Simulation summary

Task: estimate the r2SCAN result for Zr2Mo2C3 in C2/m.
Answer: average interband ε₂ between 800 and 2500 nm 28

Q: What does r2SCAN give for Pd3CuAg2 in P-3m1?
A: The average interband ε₂ between 800 and 2500 nm is 24.

Task: estimate the r2SCAN result for Ni3SrP3 in Pm-3n.
Answer: average interband ε₂ between 800 and 2500 nm 41

Task: estimate the r2SCAN result for BaInGa2Ge in Imm2.
Answer: average interband ε₂ between 800 and 2500 nm 33

Task: estimate the r2SCAN result for Zn2FeSc3 in P4/mmm.
Answer: average interband ε₂ between 800 and 2500 nm 20

Task: estimate the r2SCAN result for MgAl3Ge3 in R-3.
Answer: average interband ε₂ between 800 and 2500 nm 12

Task: estimate the r2SCAN result for InAg5 in C2/m.
Answer: average interband ε₂ between 800 and 2500 nm 26

Task: estimate the r2SCAN result for IrTbSi in Pnma.
Answer: average interband ε₂ between 800 and 2500 nm 23

Q: What does r2SCAN give for AlHf4N2S in P-6m2?
A: The average interband ε₂ between 800 and 2500 nm is 33.

Task: estimate the r2SCAN+rVV10 result for AgRhBa2 in R3m.
Answer: average interband ε₂ between 800 and 2500 nm 23

Task: estimate the r2SCAN result for BaCa2Ge4 in Immm.
Answer: average interband ε₂ between 800 and 2500 nm 12

Task: estimate the r2SCAN result for Sn3Zn2Ca3 in Cmcm.
Answer: average interband ε₂ between 800 and 2500 nm 20

Q: What does r2SCAN+rVV10 give for SrSnSb2 in I4/mcm?
A: The average interband ε₂ between 800 and 2500 nm is 6.6.

Task: estimate the r2SCAN result for Hf2MnIr in P4/mmm.
Answer: average interband ε₂ between 800 and 2500 nm 34

Q: What does r2SCAN give for Sn2Pd2Sc in Pmmn?
A: The average interband ε₂ between 800 and 2500 nm is 28.

Task: estimate the r2SCAN result for PtSc3Ge3 in C2/m.
Answer: average interband ε₂ between 800 and 2500 nm 31